Within r2SCAN, a neutral arsenic vacancy (site 1 of 2) in Ca8As5S (I-4) (28-atom supercell) is found to have an average outward movement of the atoms coordinating the defect site of 0.113 angstrom and a max. displacement of host atoms of 0.172 angstrom.

Within r2SCAN+D3(BJ), TaW3Se6Te2 (P3m1) is found to have an a-axis length of 3.389 angstrom and a length of lattice vector c of 26.62 angstrom.

the FeCo4Ni8 (001) surface (C2/m) (slab thickness = 10.1 Å) was studied in PBEsol+SOC, where its surface energy equals 3.09 J/m².

Within HSE06, the (11-20) surface of Ge2Si7C (R3m) (7.5 Å film) is found to have a theoretical E_g of 0.00 eV.

Within r2SCAN, a (0001) film of Ir4Co (about 11 Å thick ({111} on the underlying cubic axes), with Ru for the outermost Ir) is found to have a density of states within about 0.2 eV of the Fermi energy of 1.202 states/eV per atom, a spin polarisation near the Fermi level of -12.98 % and a maximum local spin moment of 1.935 μ_B.

Within HSE06, an arsenic-for-silicon substitution (site 1 of 4) in Ge3Si (P3m1) (substituted fraction x = 1/12) is found to have a maximum local spin moment of 0.070 μ_B.

Within HISS, Co2CuSi2 (P4/mbm) is found to have a density of states within about 0.4 eV of the Fermi energy of 0.185 states/eV per atom.

Within PBEsol+DMFT, B substituting for C (site 1 of 6) in TiMoSiC3 (P3m1) (1 in 18) is found to have a maximum dynamically screened moment of a d shell in the paramagnetic state of 0.081 μ_B and a largest instantaneous d-shell magnetic moment of 1.743 μ_B.

Within r2SCAN+rVV10, the Cu2FeAlO4 (10-10) surface (P-3m1) (slab thickness = 12.2 Å) is found to have an ionisation energy of 4.98 eV.

In6N3PAs2 (P31m) was studied in PBEsol, where its average volume per atom equals 20.9 Å³/atom.

Within SevenNet-l3i5 (machine-learned potential), the IrRh4Al5 (101) surface (P4/mmm) (slab thickness = 11.7 Å) is found to have a surface energy of 2.05 J/m².

HfTeSe4 (C2/m) was studied in HSE06+D3, where its theoretical E_g equals 1.09 eV.

Sc4Sb3S (Cmmm) was studied in LAK, where its theoretical E_g equals 0.00 eV.

ScPt2In (Fm-3m) was studied in BLYP, where its density of states within about 0.2 eV of the Fermi energy equals 0.456 states/eV per atom and its Fermi-surface average of v_F equals 7.516 10⁵ m/s.

Within OFR2, the L21 HfPd2Sn (110) surface (slab thickness = 11.5 Å) is found to have a density of states within about 0.2 eV of the Fermi energy of 0.610 states/eV per atom.

Within r2SCAN, the (001) surface of Ba2VO4 (I4/mmm) (6.6 Å film) is found to have a maximum local spin moment of 0.978 μ_B.

Within LDA, TaMnNi3Rh3 (Amm2) (remark: doubtful: it includes the strain energy of another functional's geometry) is found to have an alloy formation enthalpy from the P4/mmm parent compounds TaMnRh6 and TaMnNi6 of 17.53 meV atom⁻¹.

the Co2Ge3O8 (100) surface (C2/m) (slab thickness = 4.8 Å) was studied in HISS, where its theoretical E_g equals 4.83 eV.

Within AM05, HgGa4As4S (R3m) is found to have a conduction-band effective mass of 0.03 m_0.

Within LDA, an indium-for-chromium substitution in CrMnO4 (Cmcm) (substituted fraction x = 1/6) (remark: not the ground state) is found to have a total magnetization of the cell of 27 μ_B and a maximum local spin moment of 4.059 μ_B.

Ni2MoGe3 (Pmc21) was studied in HSE06 (remark: doubtful: it includes the strain energy of another functional's geometry), where its formation energy from the elements equals -0.28 eV per atom.

Within HSE06, Mg2Cd3S3Te2 (R3m) is found to have an a-axis length of 4.299 angstrom, a length of lattice vector c of 52.97 angstrom, a density ρ of 4.332 g/cc, an average nearest-neighbor distance of 2.572 angstrom and a minimum atomic pair distance r_min of 2.447 angstrom.

The (110) surface of Au5Zn4Al (P4/mmm) (4.5 Å film) was studied in PET-MAD-S 1.6 (machine-learned potential), where its surface energy equals 0.81 J/m².

Within HSE06+D3(BJ), a freestanding sheet of VPt2SSe5 (Cm) (layer count 1) is found to have a net magnetic moment μ of 0.11 μB per atom.